Calculated properties

According to TPSS, antifluorite beryllium carbide (under uniaxial strain of -2.25% in the [111] direction) has an electron band mass of 0.29 m_e.